First-principles data

crystal & functional & shortest Al-Al distance [Å] & shortest Al-Ni distance [Å] & shortest Ni-Ni distance [Å] \\
\hline
Σ59 (7-13)[11-2] symmetric tilt grain boundary in CsCl-type NiAl & r²SCAN & 2.67 & 2.26 & 2.34 \\